Computed values

PET-MAD-S 1.6 (machine-learned potential) gives Cu6SnWSe8 in F-43m a polycrystalline shear modulus in the Voigt-Reuss-Hill approximation of 20.60 GPa, a modulus of elasticity (Hill average) of 54.55 GPa, a stiffness matrix element C11 of 70.39 GPa, a stiffness matrix element C12 of 42.42 GPa, a stiffness matrix element C44 of 26.70 GPa and a ν_VRH of 0.324.
SevenNet-l3i5 (machine-learned potential) predicts that Sc2Cd in No. 194 has a polycrystalline shear modulus in the Voigt-Reuss-Hill approximation of 15.76 GPa, a modulus of elasticity (Hill average) of 43.16 GPa, a stiffness matrix element C11 of 85.94 GPa, a stiffness matrix element C12 of 57.35 GPa, a stiffness matrix element C13 of 33.64 GPa and a stiffness matrix element C33 of 79.72 GPa.